Calculated properties

MgBeSe2 (I-42d) / PET-OMAD-S (machine-learned potential) / elastic constant C44: 36.68 GPa / Poisson's ratio (Hill average): 0.305 / longitudinal speed of sound in a polycrystal: 4.985 km/s / transverse speed of sound in a polycrystal: 2.639 km/s / elastic Debye temperature: 318.2 K
MgSe3Ti (R-3, rhombohedral) / PET-OMat-S (machine-learned potential) / elastic constant C44: 21.77 GPa / Poisson's ratio (Hill average): 0.311 / longitudinal speed of sound in a polycrystal: 4.404 km/s / transverse speed of sound in a polycrystal: 2.306 km/s / elastic Debye temperature: 271.6 K